DFT results

Ba$_4$MgCuGe$_4$O$_{14}$ (P$\bar{4}$) | vdW-DF2 (remark: doubtful: it includes the strain energy of another functional's geometry) | energy relative to the composition-weighted average of Ba$_2$CuGe$_2$O$_7$ and Ba$_2$MgGe$_2$O$_7$ in their P$\bar{4}$21m forms: 0.746 meV atom⁻¹